strontium gold nitride Sr8AuN4 (#166) / r2SCAN+rVV10 / shear modulus 17 GPa / Young's modulus 44 GPa
perovskite YGaO3, gap: HSE06, wavelength: 589, thickness: 500 / r2SCAN with independent particles and HSE06's gap, at long wavelengths / independent-particle refractive index in the long-wavelength limit 1.97 / zero-frequency birefringence at the independent-particle level 0.029
Ge2Sb2Se5 (P-3m1) / HSE06 with spin-orbit coupling / minimum direct gap minus fundamental gap from HSE06 with spin-orbit coupling 0.00 eV / SOC-induced band gap narrowing (HSE06) 0.08 eV
calcite-type AlBO3 (R-3c) / Boltzmann equation in r2SCAN / Wigner coherence term as a fraction of the total lattice thermal conductivity at 300 K (r2SCAN, Boltzmann transport) 1.04 % / r2SCAN Boltzmann-transport lattice thermal conductivity anisotropy (highest/lowest direction) at 300 K 1.06 / κ_lat along the lowest-conductivity axis (T = 300 K, r²SCAN) 42.5 W/m·K / mean relative spectral width of the phonon modes at 300 K from Boltzmann transport theory at the r²SCAN level 0.55 % / average κ_L at 300 K (BTE, r2SCAN) 44.31 W/m·K
palladium boride Pd5B2 (#15) / r²SCAN / net magnetic moment μ 0.0 μB/atom
cerium hafnium oxide CeHf3O8 (#2) / r2SCAN+rVV10 / net magnetic moment μ 0.0 μB/atom
Cd3Te2Se (#9) / HSE / calculated E_g 1.5 eV
Sc6AsS5 (#12) / r²SCAN / V/N 18 Å³ per atom
cadmium zinc telluride CdZnTe2 (#122) / r²SCAN / optical dielectric constant calculated with r2SCAN 7.70
strontium lanthanum silver fluoride Sr2LaAgF8 (#139), (112) face / r²SCAN / E_surf 0.4 J m-2
Ba3Pd2Hg3 intermetallic (#63) / r²SCAN / incompressibility 37 GPa
thallium niobium sulfide Tl3NbS4 (#217) / DD-RSH-CAM with spin-orbit coupling / offset of the lowest direct gap above the band gap calculated with DD-RSH-CAM 0.33 eV